Calculated properties

When the (11-20) facet of trigonal V2SnO6 in P-31m (4.9 Å film) is calculated with r²SCAN, the electron affinity is 5.26 eV.

We ran HSE06 on a 2D sheet of MgSnAt4 and found that its electron affinity is 3.34 eV.

When the (11-20) facet of rhombohedral La2CoNiO6 in R-3 (10.9 Å film) is calculated with HSE06, the electron affinity is 5.42 eV.

We ran HSE06 on the (010) facet of orthorhombic LaTaN2O in Pbcm (5.6 Å film) and found that its electron affinity is 1.81 eV.

We ran HSE06 on Sb on the Se site (Sb_Se) (site 2 of 2) in a sheet of Mo4S5Se2Te (1 in 8) (remark: doubtful) and found that its electron affinity is 4.93 eV.

We ran PBEsol+D3(BJ) on the (100) facet of tetragonal AuAsO4 in I-4 (9.0 Å film) and found that its electron affinity is 6.24 eV.

When a sheet of SiS is calculated with r²SCAN, the electron affinity is 4.70 eV.

When the (110) facet of tetragonal ordered Hg0.5Zn0.5Se in I-42d (4.2 Å film) is calculated with LDA, the electron affinity is 4.25 eV.

When a 2D sheet of rhombohedral LaFAt2 in R3m (3 layers) is calculated with HSE06+D3 (remark: doubtful: the result may have an error that comes from the set-up or the analysis), the electron affinity is 3.22 eV.

We ran HISS+SOC on the (110) facet of half-Heusler LiZnAs in F-43m (4.2 Å film) and found that its electron affinity is 2.39 eV.

When a sheet of HfTiSe3Te in Pm (2 layers) is calculated with HISS (remark: doubtful), the electron affinity is 4.89 eV.

When the (100) facet of monoclinic Ca2Zr3O8 in C2/m (5.2 Å film) is calculated with SG4, the electron affinity is 0.80 eV.

We ran sX-LDA on the (111) facet of cubic Rb2PdF6 in Fm-3m (19.8 Å film) and found that its electron affinity is 4.63 eV.

We ran vdW-DF-C09 on the (100) surface of HgTl4S2 in P-1 (3.9 Å film) and found that its electron affinity is 3.14 eV.

When the (010) facet of monoclinic Si in P2_1/m (5.8 Å film, hydrogen-capped) is calculated with N12-SX, the electron affinity is 2.56 eV.

We ran LDA on the (100) surface of MgPb4Se5 in C2/m (18.3 Å film) and found that its electron affinity is 3.88 eV.